Calculations on TlNiAlF6 (P312) (+3.6% biaxial strain in the (0001) plane, other dimensions held) with WC yield a net magnetic moment of 0.22 μB/atom. With PBEsol, we obtain for InFeMn6O2 (No. 225) (-2.4% biaxial strain in the (001) plane) a net magnetic moment of 1.94 μB/atom. Calculations on CdNiPt4 (No. 123) with PBEsol+SOC (remark: doubtful) yield a net magnetic moment of 0.20 μB/atom. With PBEsol, we obtain for AlNi6 (No. 148) a net magnetic moment of 0.14 μB/atom. With MS1, we obtain for Al2Fe5Cr (No. 139) a net magnetic moment of 0.55 μB/atom. With r2SCAN, we obtain for MnCuO2 (No. 2) (+0.5% uniaxial strain along [100]) a net magnetic moment of 0.00 μB/atom. With SCAN, we obtain for TaTiVO6 (No. 102) a net magnetic moment of 0.22 μB/atom. With GAM, we obtain for Mo3VS3Se5 (P3m1) a net magnetic moment of 0.07 μB/atom. Calculations on VInSrF6 (No. 149) (on the lattice of CaInVF6) with r2SCAN yield a net magnetic moment of 0.22 μB/atom. With HSE06, we obtain for Co3RhC (No. 221) a net magnetic moment of 1.40 μB/atom. With LDA, we obtain for Ti4FeAl2O (P-3m1) a net magnetic moment of 0.00 μB/atom. With revTPSS, we obtain for CuNi2 (No. 164) (+1.5% biaxial strain in the (0001) plane) a net magnetic moment of 0.33 μB/atom.